Calculated properties

Within LAK on r2SCAN geometries, an O atom (bonded to 1 In, 1 Ga and 1 Zn; 3.05 Å from the defect) at interstitial H (charge -1; as H on metal; nearest metals Ga at 1.8 Å, In at 1.9 Å, Ga at 2.7 Å, Zn at 3.0 Å and In at 3.1 Å) in am-InGaZnO4 (remark: such values missed their lab check; a learned potential made the glass; usually not the lowest form at this charge) is found to have an oxygen-17 quadrupolar coupling C_Q of 5.73 MHz.